Simulation summary

HSE12 gives MgMnPt2 in Pmmm (at 1.5 GPa) a magnetic moment per atom of 0.00 μB/atom.
PET-OMat-S (machine-learned potential) predicts that Co7Al in Fm-3m (+1.5% uniaxial strain along [001], other dimensions held) has a min. optical phonon freq. at Γ (imag. as negative) of 86.70 cm^-1.
PET-MAD-S 1.6 (machine-learned potential) predicts that tetragonal AuCu4 in I4/mmm (remark: without LO-TO splitting) has a highest optical phonon frequency at Γ of 225 cm^-1.
GGA-PBEsol predicts that orthorhombic Cs2PtCl2Br2 in Pmm2 (-3% biaxial strain in the (001) plane, other dimensions held) has a static dielectric constant κ of 5.0.
r²SCAN gives cubic ordered Sr0.25Ca0.75O in Pm-3m (+2% biaxial strain in the (001) plane) an E_strain of 8.205 meV atom⁻¹ and a mean in-plane normal stress in the tension-positive convention of 4.241 GPa.
r²SCAN gives tetragonal PtPd2Al in P4/mmm an average volume per atom of 14.6 A^3/atom.
LDA predicts that cubic Cu3N in Pm-3m (+1.5% uniaxial strain along [111]) has a theoretical direct band gap of 0.633 eV. Measurements on Cu3N (Pm-3m) find a smallest direct gap of 1.79 eV (direct Tauc gap, N-rich film sputtered in pure N2 at 3.5 Pa, surface oxidised, transmission).
SCAN predicts that tetragonal Zr4C5 in I4/m (on the lattice of Ti4C5) has a DOS near EF (about ±0.2 eV) of 0.314 states/eV per atom.
rev-vdW-DF2 predicts that orthorhombic Y2Au2Zn in Cmmm has an average volume per atom of 22.2 A^3/atom.
vdW-DF-C09 gives tetragonal ScGaAlN3 in I4mm (-0.8% uniaxial strain along [001]) an average volume per atom of 9.9 A^3/atom.
GGA-PBEsol gives rhombohedral Mg2CdZnO4 in R-3m a CBM effective mass of 0.25 m₀.
r2SCAN+D3(BJ) gives trigonal GaNH2 in P3m1 an average volume per atom of 10.2 A^3/atom.
r²SCAN predicts that monoclinic Cd2Si2P3Bi in C2 has a theoretical direct band gap of 0.857 eV.
r²SCAN predicts that MgCd4Se3Te2 in R3m has an average volume per atom of 30.9 A^3/atom.
r²SCAN gives orthorhombic ZnAg3 in Pmmm (on the lattice of MgAg3) a resistivity ρ at 300 K of 6.0 μΩ-cm.
HSE predicts that monoclinic ZnAu2Al in Cm has a theoretical VBM–CBM gap of 0.00 eV.
GGA-PBEsol predicts that rhombohedral Cd3Zn2S3Se2 in R3m has a ΔEf of -0.66 eV atom⁻¹.
HSE gives Na2Mg2SbAs in P4mm (1 + 1 superlattice) a Debye temperature (elastic) of 277.8 K.
r²SCAN gives trigonal HfZr3Pt2N2 in P3m1 a ΔEf of -1.32 eV atom⁻¹.
GGA-PBEsol predicts that monoclinic Fe2NiPd in C2/m has a lattice parameter along the a axis of 5.108 Å, a cell parameter along the b axis of 7.313 Å, a unit cell dimension c of 2.582 Å, a ρ_calc of 9.532 g/cm3, an average nearest-neighbour interatomic distance of 2.554 Å and an average nearest-neighbor distance around Ni (CN = 12) of 2.574 Å.
CAM-B3LYP predicts that SrGaAlS4 in P4/nbm has an elastic constant C33 of 120.2 GPa, an elastic constant C44 of 20.90 GPa, a Poisson's ratio (Voigt–Reuss–Hill average) of 0.242, a longitudinal wave speed cL in a polycrystal of 4.699 km s⁻¹, a transverse elastic wave velocity in the polycrystal of 2.740 km s⁻¹ and a Debye temperature (elastic) of 311.9 K.
GGA-PBEsol predicts that rhombohedral Mg2In3GaO8 in R-3m (-1.2% biaxial strain in the (11-20) plane) has an average volume per atom of 12.1 A^3/atom.
BEEF-vdW predicts that Tl2NbIO6 in R3m has a ΔEf of -1.34 eV atom⁻¹.
r2SCAN+D3(BJ) predicts that orthorhombic NbVMo2Se8 in Pmm2 has a magnetic moment per atom of 0.11 μB/atom.